DFT results

When cubic dititanium carbide is calculated with DFT (PBEsol), the density of states N(E) averaged over approximately E_F ± 0.4 eV is 0.534 states/eV per atom.
When AgAu₃Pd₂(100) (No. 12) (11.6 Å slab) is calculated with DFT (PBEsol), the surface energy γ is 1.21 J/m^2.